First-principles data

LaCuAl3 (I4mm, tetragonal) / r2SCAN meta-GGA / heat of formation: -0.51 eV/atom
CsCr2OsO6 (P312, trigonal) / r²SCAN+U / heat of formation: -1.93 eV/atom
NaFeSe2 (P3m1, trigonal) / r2SCAN meta-GGA / heat of formation: -0.64 eV/atom
Cu2PtZrO5 (Pnma, orthorhombic) / r2SCAN meta-GGA / heat of formation: -1.58 eV/atom
Mg3SbP (P2_12_12, orthorhombic) / r²SCAN+rVV10 / heat of formation: -0.62 eV/atom
HfWRu (F-43m) / r2SCAN meta-GGA / heat of formation: 0.28 eV/atom
Cu2Ge2Te3 (R-3m, rhombohedral) / r²SCAN+rVV10 / heat of formation: 0.02 eV/atom
Ca3MoO5 (P-1, triclinic) / r2SCAN meta-GGA / heat of formation: -2.82 eV/atom
AlNbO3 (P-6m2, hexagonal) / r2SCAN meta-GGA / heat of formation: -2.93 eV/atom
glaserite-type K3Na(SeO4)2 (P-3m1) / r2SCAN meta-GGA / heat of formation: -1.54 eV/atom
Cu7Sn (Pmmn, orthorhombic), no spin / r2SCAN meta-GGA / heat of formation: 0.02 eV/atom
CoCrZrO5 (P-1) / r²SCAN+U / heat of formation: -2.53 eV/atom
V2GaSn (Cmmm, orthorhombic) / r2SCAN meta-GGA / heat of formation: -0.10 eV/atom
Ga5Ge3 (P-1, triclinic) / r2SCAN meta-GGA / heat of formation: 0.05 eV/atom
BiSb2Se5 (C2/m, monoclinic) / r²SCAN+rVV10 / heat of formation: -0.27 eV/atom
Zn3HfO5 (P6_3/mmc, hexagonal) / r2SCAN meta-GGA / heat of formation: -2.15 eV/atom